First-principles data

crystal  symmetry  system  theory  remark  result
triclinic LiMn(CO3)2  P-1, no. 2  -  HSE06 hybrid DFT  -  calculated Eg 2.98 eV
orthorhombic NbRh  Pmma, no. 51  -  r2SCAN meta-GGA  -  mean Nb Bader volume 13.6 Å^3; mean Rh Bader volume 17.7 Å^3
cubic CoRhCuGe  F-43m, no. 216  -  r2SCAN meta-GGA  -  Co 3d partial density of states at the Fermi level per eV per Co atom 0.46; Rh 4d partial density of states at the Fermi level per eV per Rh atom 0.32; Cu 3d partial density of states at the Fermi level per eV per Cu atom 0.15; Ge 4s partial density of states at the Fermi level per eV per Ge atom 0.022; Ge 4p partial density of states at the Fermi level per eV per Ge atom 0.19
triclinic calcium ferrate(IV)  P-1, no. 2  -  r²SCAN+U  -  shortest Fe–O bond length 1.82 angstrom; shortest Ca–O bond length 2.36 angstrom
monoclinic Ba2Lu(BO3)2Cl  P21/m, no. 11  -  r2SCAN meta-GGA  -  enthalpy of formation -3.18 eV/atom
KCa2Nb3O10  P21/m  -  r2SCAN meta-GGA  -  mean Bader charge on potassium atoms 0.89 e; mean Bader charge on calcium atoms 1.63 e; mean Bader charge on niobium atoms 2.84 e; mean Bader charge on oxygen atoms -1.27 e
monoclinic NiCoSe4  P2/m, no. 10  -  r²SCAN+rVV10  metallic, and in good metals electrons carry most of the heat  B/G 2.44; longitudinal sound velocity vL 3.86 km/s; transverse speed of sound 1.99 km/s; average sound speed v_avg 2.22 km/s; Debye temperature 253 K; κL,min 0.64 W m⁻¹ K⁻¹
triclinic BaNiUS4  P-1, no. 2  -  r2SCAN meta-GGA  -  electron eff. mass (8° off the (100) normal) 1.0 m_e; me* at 2° from b 5.8 m_e; electron effective mass at 7° from the c axis 7.8 m_e
tetragonal MgZrPd4Zn2  P4/mmm, no. 123  -  r2SCAN meta-GGA  -  reflectance trough wavelength 560 nm; R at the reflectance dip 40 %
hexagonal YCuSi  P-6m2, no. 187  -  r2SCAN meta-GGA  metallic, and in good metals electrons carry most of the heat  PBEsol Wiedemann-Franz electronic thermal conductivity κel at 300 K 23 W m⁻¹ K⁻¹; B/G 1.75; longitudinal sound velocity vL 5.84 km/s; transverse speed of sound 3.33 km/s; average sound speed v_avg 3.70 km/s; Debye temperature 414 K; κL,min 0.98 W m⁻¹ K⁻¹
Ta5Sb  Cmmm  121Sb Mössbauer spectrum  r2SCAN meta-GGA  -  antimony isomer shift referenced to InSb 3.08 mm/s; Sb quadrupole coupling constant 2.24 mm/s; principal EFG component Vzz at the Sb site -5.11 ×10²¹ V/m²; ηQ(Sb) 0.29
layered hexagonal MgMoN2  -  -  r2SCAN meta-GGA  -  principal EFG component Vzz at the Mg site -0.15 ×10²¹ V/m²; ηQ(Mg) 0.00; absolute value of the nuclear quadrupole coupling constant of magnesium 0.724 MHz; highest Mg NQR frequency 0.217 MHz; principal EFG component Vzz at the Mo site -4.47 ×10²¹ V/m²; ηQ(Mo) 0.00
rhombohedral Bi2CdZrO6  R3, no. 146  -  r2SCAN meta-GGA  -  principal EFG component Vzz at the Cd site 7.96 ×10²¹ V/m²; ηQ(Cd) 0.00; principal EFG component Vzz at the Zr site 7.34 ×10²¹ V/m²; ηQ(Zr) 0.00; absolute value of the nuclear quadrupole coupling constant of zirconium 31.2 MHz; highest Zr NQR frequency 9.37 MHz
monoclinic CaAsSe3  P21/c, no. 14  -  r²SCAN+rVV10  -  mean Ca Bader volume 14.7 Å^3; mean As Bader volume 17.4 Å^3; mean Se Bader volume 32.4 Å^3
hexagonal Ta4AlC3  P63/mmc, no. 194  -  r2SCAN meta-GGA  -  second-order elastic constant C11 465 GPa; second-order elastic constant C12 156 GPa; second-order elastic constant C13 152 GPa; second-order elastic constant C33 396 GPa; second-order elastic constant C44 183 GPa
orthorhombic TaPd2Cu  Pmmn, no. 59  -  r2SCAN meta-GGA  -  bulk modulus K 216 GPa